Computed values

compound	symmetry	theory	D(E) averaged from about 0.4 eV below to about 0.4 eV above EF [states/eV per atom]
Pt2Te3	C2/m	r²SCAN+SOC	0.329